monoclinic zirconium dioxide (P21/c, #14), silicon–tantalum complex (SiZr–TaZr)
functional: DFT-HSE06
remark: some electrons of Si_Zr–Ta_Zr(-2) may be the host's own; some electrons of Si_Zr(-2) may be the host's own
E_bind (Si_Zr^2- + Ta_Zr^0 -> (Si_Zr–Ta_Zr)^2-, positive means attraction): 0.11 eV

Bi2(SeO3)3 (P21/c), Zr on Bi's site, site 4e at 0.33 0.13 0.69, in the growth that favours it most
functional: r2SCAN with HSE06 band edges
remark: further charges may be stable
ΔH_f (E_F = E_VBM + E_g/2): 1.11 eV

orthorhombic Sc3PN (001) (Cmcm, #63), terminated by a half-occupied layer of ScP over Sc
functional: DFT-r2SCAN
γ_surf: 1.56 J m⁻²

hexagonal Ga2AuCuO4 (P-6m2, #187), gallium antisite on the copper site (GaCu), in the growth that favours it most
functional: r2SCAN with HSE06 band edges
remark: further charges may be stable
formation energy (charge +2, Fermi level at VBM): 2.42 eV
formation energy (charge +1, Fermi level at VBM): 2.56 eV
formation energy (charge 0, Fermi level at VBM): 3.29 eV

Cu2MgSiSeS3 (Cm), P on Si's site, in the growth that favours it most
functional: r2SCAN with HSE06 band edges
ΔH_f (E_F = E_VBM + E_g/2): 1.97 eV

rhombohedral GeSbTe3 (10-14) (R-3, #148), terminated by Te over Ge
functional: r2SCAN+rVV10
work function φ: 5.16 eV

Sn2O(CN2) (Pccn), Sn vacancy
functional: DFT-HSE06
acceptor ionization energy (0/-): 0.01 eV
(0/-) level's depth below the conduction band minimum: 1.98 eV
(-/2-) level relative to the valence band maximum: 0.05 eV
(-/2-) level's depth below the conduction band minimum: 1.95 eV

zircon (ZrSiO4), aluminum–vacancy complex (AlSi–VO)
functional: DFT-HSE06
spin magnetic moment in the +2 charge state: 1 Bohr magnetons
spin magnetic moment in the +1 charge state: 0 Bohr magnetons
spin magnetic moment in the 0 charge state: 1 Bohr magnetons
spin magnetic moment in the -1 charge state: 0 Bohr magnetons
spin magnetic moment in the -2 charge state: 1 Bohr magnetons